DFT results

Q: What does HSE give for the (010) surface of C7H7MnN7O in Cc (ending in N over H, N (out of CN), H (out of CH2), HN (out of CHN), C (out of CHN), CH (out of CH2), C (out of CN), 2 H, C and N, from the bulk band edges)?
A: The E_vac − E_CBM is 3.66 eV.

Q: What does r2SCAN+rVV10 give for a random alloy of Hg0.636Pb0.364Te in Cm (remark: The cell didn't keep the structure that is given, since its atoms moved up to 2.8 Å from their sites and it was strained by 33%, so its values are those of a distorted form; The semilocal gap was 0.11 eV narrower at other k-points than at the end members' valleys, so the gap is too wide by about that)?
A: The alloy mixing energy E_mix is -32.9 meV per atom, the interaction parameter Ω is -0.284 eV per shared site, the density is 8.11 g cm⁻³ and the relative volume deviation from Vegard's law is -2.3 %.

Q: What does r2SCAN with HSE06 band edges give for substitutional N on the O site in O5 Pd1 Sr2 Zn1 in Cmc2_1 (site 4a at 0 0.27 0.03, in equilibrium with the phases into which the crystal would decompose)?
A: The formation energy (charge +1, Fermi level at VBM) is 3.87 eV, the formation energy (charge 0, Fermi level at VBM) is 4.17 eV and the formation energy (charge -1, Fermi level at VBM) is 5.87 eV.

Q: What does r2SCAN with HSE06 band edges give for substitutional Zn on the Cu site in As1 Cu1 Mg1 in P4/nmm (in the growth that favours it most) (remark: further charges may be stable)?
A: The formation energy with the Fermi level at midgap is 1.07 eV.

Task: estimate the r2SCAN+rVV10 with HSE06 band edges result for F on Se's site in Cd2ZnTe2Se in Cmc21 (in the growth that favours it most).
Answer: formation energy (charge +1, Fermi level at VBM) 0.30 eV, formation energy (charge 0, Fermi level at VBM) 1.89 eV and formation energy (charge -1, Fermi level at VBM) 2.70 eV

Task: estimate the HSE result for Bi2 F12 Zn1(010) surface in P-1 (a half-occupied layer of F termination above Bi, a half-occupied layer of F and Zn, from the bulk band edges).
Answer: valence band maximum below the vacuum level 12.35 eV

Task: estimate the r2SCAN+rVV10 result for PdPtS4 in C2/m.
Answer: formation energy from the elements -0.34 eV atom⁻¹

Task: estimate the HSE result for Ta on Pb's site in Pb2ZrTiO6 in R3m (site 3a at 0 0 0) (remark: further charges may be stable).
Answer: (3+/2+) thermodynamic transition level above the valence band edge 2.98 eV, (3+/2+) thermodynamic transition level below the conduction band edge 0.93 eV, (2+/1+) thermodynamic transition level above the valence band edge 3.49 eV and (2+/1+) thermodynamic transition level below the conduction band edge 0.41 eV

Q: What does r2SCAN+rVV10 give for Ba2 Bi1 In1 S5(100) surface in Cmc2_1 (Ba2 Bi1 In1 S5 termination above Ba2 Bi1 In1 S5)?
A: The surface energy σ is 0.81 J/m2.

Q: What does r2SCAN with HSE06 band edges give for O vacancy in gamma-Ca2SiO4 in Pnma (site 8d at 0.16 0.56 0.3, in the growth that favours it most) (remark: further charges may be stable)?
A: The formation energy (charge +2, Fermi level at VBM) is -5.32 eV, the formation energy (charge +1, Fermi level at VBM) is -2.08 eV and the formation energy (charge 0, Fermi level at VBM) is 1.16 eV.

Task: estimate the r2SCAN with HSE06 band edges result for a B interstitial in cubic BAs in F-43m (remark: further charges may be stable).
Answer: unpaired-electron count n_unp at a net charge of +1 0.00, unpaired-electron count n_unp at a net charge of 0 1 and unpaired-electron count n_unp at a net charge of -1 0.00

Task: estimate the r²SCAN result for a neutral In vacancy in Sr11In3Al4 in Fm-3m (In-rich).
Answer: formation enthalpy 1.48 eV

Q: What does r2SCAN+rVV10 give for the (001) surface of Ba5Se4S in Immm (ending in half a plane of BaSe over BaSe, BaSe and BaS, from the bulk band edges)?
A: The E_vac − E_CBM is 2.34 eV.

Task: estimate the HSE result for substitutional Be on the Ga site next to substitutional Zn on the Ga site in wurtzite GaN in P6_3mc (remark: the host may rearrange around Be_Ga–Zn_Ga(+1)).
Answer: binding energy E_b (Be_Ga⁰ + Zn_Ga⁰ + h⁺ -> (Be_Ga–Zn_Ga)¹⁺, energy released on pairing) 0.86 eV

Q: What does r2SCAN+rVV10 give for the (331) surface of Cs2SnI6 in Fm-3m (ending in CsI3 over Sn)?
A: The change in distance of the outermost Cs atoms from the slab midplane on relaxation is -0.34 Å.

Task: estimate the r²SCAN result for a random alloy of BaZr0.5Si0.5(PO4)2 in C2/m.
Answer: formation energy from the elements -2.94 eV atom⁻¹